{"compound": "monoclinic Ho2NiPt7", "space_group": "Pm, #6", "method": "r²SCAN", "mean atomic volume [Å³ per atom]": 16.7}